{"formula": "Co4Pd3Mn2", "sg": "C2/m, No. 12", "xc": "HSE06 hybrid DFT", "remark": "doubtful: it includes the strain energy of another functional's geometry", "enthalpy of formation [eV atom⁻¹]": -0.2}
{"formula": "Hf3Pt4", "sg": "I4/mmm, No. 139", "xc": "PET-OMAD-S (machine-learned potential)", "enthalpy of formation [eV atom⁻¹]": -1.0}
{"formula": "Mg2Fe3Ga", "sg": "R-3m, No. 166", "xc": "SevenNet-l3i5 (machine-learned potential)", "enthalpy of formation [eV atom⁻¹]": -0.1}
{"formula": "NbVPd6", "sg": "P-6m2, No. 187", "xc": "r2SCAN meta-GGA", "enthalpy of formation [eV atom⁻¹]": -0.4}
{"formula": "Fe8Rh3Mn2Ni3", "sg": "Amm2, No. 38", "xc": "DFT (PBEsol)", "remark": "doubtful", "enthalpy of formation [eV atom⁻¹]": 0.0}
{"formula": "CuOF", "sg": "Pna21, No. 33", "xc": "r2SCAN meta-GGA", "remark": "doubtful: it includes the strain energy of another functional's geometry", "enthalpy of formation [eV atom⁻¹]": -0.9}
{"formula": "SrZnGeSe4", "sg": "Ama2, No. 40", "xc": "DFT-LDA", "remark": "doubtful: it includes the strain energy of another functional's geometry", "enthalpy of formation [eV atom⁻¹]": -0.9}
{"formula": "Cs3ReH6", "sg": "Fm-3m, No. 225", "xc": "DFT (PBEsol)", "enthalpy of formation [eV atom⁻¹]": -0.1}
{"formula": "Pt2Ta2SSe7", "sg": "P3m1, No. 156", "xc": "rev-vdW-DF2", "enthalpy of formation [eV atom⁻¹]": -0.6}
{"formula": "In4C3", "sg": "R-3m", "xc": "DFT (PBEsol)", "enthalpy of formation [eV atom⁻¹]": 1.0}
{"formula": "W2TiMoS8", "sg": "Pmm2", "xc": "r2SCAN+rVV10", "enthalpy of formation [eV atom⁻¹]": -1.1}
{"formula": "Zr2Au2Al3Ga", "sg": "Fmmm, No. 69", "xc": "r2SCAN meta-GGA", "enthalpy of formation [eV atom⁻¹]": -0.6}
{"formula": "YTiAu6", "sg": "Pmm2", "xc": "SevenNet-l3i5 (machine-learned potential)", "enthalpy of formation [eV atom⁻¹]": -0.5}
{"formula": "CClN", "sg": "I4mm, No. 107", "xc": "r2SCAN+D4", "remark": "doubtful: it includes the strain energy of another functional's geometry", "enthalpy of formation [eV atom⁻¹]": 0.3}
{"formula": "In4Sb3PS4", "sg": "Cm, No. 8", "xc": "r2SCAN meta-GGA", "remark": "doubtful: it includes the strain energy of another functional's geometry", "enthalpy of formation [eV atom⁻¹]": -0.4}
{"formula": "Ca2Ir3Pb", "sg": "R-3m, No. 166", "xc": "HSE06 hybrid DFT", "remark": "doubtful: it includes the strain energy of another functional's geometry", "enthalpy of formation [eV atom⁻¹]": -0.3}
{"formula": "CuSbSeTe", "sg": "R-3m, No. 166", "xc": "rSCAN", "remark": "doubtful: it includes the strain energy of another functional's geometry", "enthalpy of formation [eV atom⁻¹]": -0.1}
{"formula": "Pb3CdSSe3", "sg": "Cm, No. 8", "xc": "SG4", "enthalpy of formation [eV atom⁻¹]": -0.5}
{"formula": "TiSe3", "sg": "Cmcm, No. 63", "xc": "PET-OMAD-S (machine-learned potential)", "remark": "doubtful: it includes the strain energy of another functional's geometry", "enthalpy of formation [eV atom⁻¹]": -0.9}
{"formula": "NbW2S3Te3", "sg": "Cm, No. 8", "xc": "optB88-vdW", "remark": "doubtful: it includes the strain energy of another functional's geometry", "enthalpy of formation [eV atom⁻¹]": -0.6}
{"formula": "C3H5NSe2", "sg": "P-1", "xc": "OFR2", "remark": "doubtful: it includes the strain energy of another functional's geometry", "enthalpy of formation [eV atom⁻¹]": 0.0}
{"formula": "MnPt2Sb", "sg": "I4/mmm, No. 139", "xc": "SevenNet-0 (machine-learned potential)", "remark": "doubtful: it relaxed to a cell whose proportions differ from the given one's by over 8%", "enthalpy of formation [eV atom⁻¹]": -0.2}
{"formula": "CaO2", "sg": "I41/amd", "expt.": "CaO2 (CaC2 type, I4/mmm): formation enthalpy = -157.5 kcal/mol (298 K)", "xc": "DFT (PBEsol)", "enthalpy of formation [eV atom⁻¹]": -1.3}
{"formula": "BeLi2GeSe4", "sg": "Ama2, No. 40", "xc": "MACE-MPA-0 (machine-learned potential)", "remark": "doubtful: it relaxed to a cell whose proportions differ from the given one's by over 8%", "enthalpy of formation [eV atom⁻¹]": -0.7}